Simulation summary

## orthorhombic Hf3VCo2Ge3 (Amm2)
rSCAN results
remark: doubtful: it includes the strain energy of another functional's geometry
E_form: -0.59 eV/atom

## orthorhombic NbGe (Immm), +1.5% uniaxial strain along [100]
BEEF-vdW results
DOS near E_F (about ±0.2 eV): 0.300 states/eV per atom
Fermi-surface average of v_F: 3.281 10⁵ m/s

## rhombohedral YTlSe2 (R-3m)
DFT (r2SCAN) results
calculated density: 6.428 g/cm^3
⟨d_NN⟩: 2.991 Å
a-axis lattice constant: 4.170 Å
unit-cell edge length c: 23.23 Å
average nearest-neighbor distance at the 6-coordinate Y site: 2.880 Å
measured: a = 4.2, c = 23.26 Å (α-NaFeO2 type); YTlSe2 (monoclinic): density = 6.34 g/cm³ (X-ray)

## orthorhombic TaRhCoPt (Pmmm), +0.5% uniaxial strain along [001]
DFT (r2SCAN) results
DOS near E_F (about ±0.2 eV): 0.298 states/eV per atom
Fermi-surface average of v_F: 3.811 10⁵ m/s
degree of spin polarisation around E_F: -65.78 %
largest local spin magnetic moment μ_spin: 1.227 μ_B
strain energy: 0.322 meV atom⁻¹
applied uniaxial stress (σ > 0 for tension): 1.453 GPa

## rhombohedral strontium hexafluorotitanate (SrTiF6) (R-3m)
DFT (LDA) results
C13: 50.39 GPa
C33: 191.2 GPa
C44: 28.43 GPa
Poisson's ratio (Voigt–Reuss–Hill average): 0.325
v_L (polycrystal): 5.789 km s⁻¹
transverse sound velocity v_t of the polycrystalline aggregate: 2.949 km s⁻¹

## triclinic C6H16Al2Cl4N2 (P-1), +0.5% uniaxial strain along [010]
HSE06+D3 results
a-axis lattice constant: 6.742 Å
unit-cell parameter b: 7.364 Å
unit-cell edge length c: 8.087 Å
calculated density: 1.507 g/cm^3
⟨d_NN⟩: 1.309 Å
shortest Cl–X distance (X in the first shell): 2.113 Å

## monoclinic Rb3KCu2As2 (Pm), on the lattice of Rb3KCu2P2
hybrid DFT (HSE06) results
CBM effective mass: 0.34 m0

## tetragonal MnFeS2 (P-4m2)
rev-vdW-DF2+SOC results
remark: doubtful: the run may have ended in a false, metastable or unconverged electronic or spin state
magnetization M: 0.22 Bohr magnetons per atom

## trigonal SnGeO3 (P-31m)
DFT (LDA) results
hole eff. mass (directional harmonic avg.): 2.538 m0

## monoclinic Hf3Ta2N5 (C2/m), +2.4% biaxial strain in the (001) plane
DFT (r2SCAN) results
a-axis lattice constant: 10.85 Å
unit-cell parameter b: 3.231 Å
unit-cell edge length c: 7.591 Å
calculated density: 13.91 g/cm^3
⟨d_NN⟩: 2.208 Å
shortest Ta–X distance (X in the first shell): 2.213 Å

## trigonal Sn2PtTe6 (P-3m1), -1.2% biaxial strain in the (10-10) plane
rev-vdW-DF2 results
DOS near E_F (about ±0.2 eV): 0.526 states/eV per atom
mean in-plane stress (negative in compression): -0.834 GPa

## monoclinic Sn4Ge4SeSTe6 (Pm), +2% biaxial strain in the (001) plane
DFT (r2SCAN) results
average volume per atom: 28.5 Å^3/atom